{"compound": "C4H3O2N2I", "space_group": "P21", "method": "r2SCAN+rVV10", "electron DOS effective mass [m_e]": 10, "electron effective density of states (Nc) at 300 K [cm⁻³]": 8e+20, "energy separation between the two lowest conduction bands [eV]": 0.00, "effective mass of holes [m_e]": 7.8, "m*_DOS,h [m_e]": 11, "valence band effective density of states Nv at 300 K [cm⁻³]": 9.6e+20}
{"compound": "Rb2BiPuO6", "space_group": "Fm-3m", "method": "r²SCAN", "electron DOS effective mass [m_e]": 16, "electron effective density of states (Nc) at 300 K [cm⁻³]": 1.6e+21, "E(next same-spin CB) − E(lowest CB) [eV]": 0.00, "effective mass of holes [m_e]": 1.7, "m*_DOS,h [m_e]": 1.5, "valence band effective density of states Nv at 300 K [cm⁻³]": 4.7e+19}